Calculated properties

monoclinic Na₄EuGe₂S₆ (space group C2); r²SCAN; site-resolved magnetic moment (Eu) 6.84 μ_B
monoclinic Hg₁₁Ga₄As₄Br₁₆ (space group C2/m); r2SCAN+rVV10; energy above the hull (EAH) 0.0 meV/atom; atomisation energy per atom 2.20 eV/atom; ρ_calc 6.05 g/cm^3; SOC-corrected formation energy -0.594 eV/atom
Mg3Ag2Ga (space group P4/mmm); r²SCAN; formation enthalpy -0.18 eV/atom
monoclinic Cu₂NiAsO₆ (space group C2/c); r2SCAN+U; conduction-band effective mass along b 2.9 m_e; electron mass 30° off the ab-plane normal 7.8 m_e; m_e* at 4° from [101] 20 m_e
hexagonal Sr₃Ca₂Bi₃ (space group P6₃/mcm); r2SCAN+rVV10; elastic stiffness C11 80.6 GPa; elastic stiffness C12 24.1 GPa; elastic stiffness C13 11.7 GPa; elastic stiffness C33 54.6 GPa; elastic stiffness C44 18.9 GPa
hexagonal Sr₅Al₅Ge (space group P6̄m2); r²SCAN; n(Al 3p) per atom summed over filled states 2.6; barycentre of the filled part of the Al 3p band referenced to the Fermi energy -2.29 eV; n(Ge 4s) per atom summed over filled states 1.8; barycentre of the filled part of the Ge 4s band referenced to the Fermi energy -7.39 eV; n(Ge 4p) per atom summed over filled states 4.1; barycentre of the filled part of the Ge 4p band referenced to the Fermi energy -1.10 eV
Li4FeNbO6 (space group C2); r2SCAN+U; nearest-neighbour bond length d(Nb–O) 1.99 Å; nearest-neighbour bond length d(Fe–O) 2.02 Å; nearest-neighbour bond length d(Li–O) 2.07 Å
monoclinic Mg₃Au₄Al₇ (space group C2/m); r²SCAN; ⟨q_Bader⟩(Mg) 1.61 e; ⟨q_Bader⟩(Au) -3.25 e; ⟨q_Bader⟩(Al) 1.16 e
trigonal TlMnSbCl₆ (space group P312); r2SCAN+U+rVV10; DOS-weighted average of E − E_VBM over occupied Sb 5s states -7.19 eV; n(Sb 5p) per atom summed over filled states 1.9; n(Cl 3p) per atom summed over filled states 5.5; DOS-weighted average of E − E_VBM over occupied Cl 3p states -2.63 eV
orthorhombic SrIrGa₂ (space group Pmmn); r²SCAN; theoretical electronic band gap E_g with SOC included 0.00 eV
cubic Fe₂NbGe (space group Fm3̄m); r²SCAN; C_abs/V of a small sphere in water (400–700 nm) 8.2 μm²/μm³; C_abs/V of a small sphere in water (700–1350 nm) 3.8 μm²/μm³
Heusler Ru₂NbAl; r²SCAN; bulk-to-shear modulus ratio 1.84; longitudinal sound velocity 6.83 km s⁻¹; transverse sound velocity 3.84 km s⁻¹; Debye sound velocity v_D 4.27 km s⁻¹; Debye temperature T_D 520 K; κ_min 1.4 W m⁻¹ K⁻¹
tetragonal Mg₂ZrCu (space group I4/mmm); r²SCAN; modulus of rigidity 39.9 GPa; Young's modulus E 101 GPa; Poisson's ratio 0.27; ρ_calc 4.41 g/cm^3; bulk modulus B 71.3 GPa; A_U 0.70
orthorhombic CrCm₂SbO₇ (space group Imma); r2SCAN+U; Sb quadrupolar coupling constant C_Q (absolute value) 156 MHz; Sb NQR frequency ν_NQR (highest line) 46.2 MHz
Li3MnTi2Se6 (space group P-1); r²SCAN; electron effective mass 1.60 m_e
rhombohedral BiGaO₃ (space group R3̄); r2SCAN+rVV10; formation enthalpy -1.68 eV/atom